Compound, Symmetry, Theory, Calculated smallest direct gap [eV]
GeSiO4, I41md, HSE06@PBE, 4.595